First-principles data

Task: estimate the HSE06 result for Bi replacing Cu in Pt7Cu (#225) (1 in 4).
Answer: DOS near EF (about ±0.4 eV) 0.841 states/eV per atom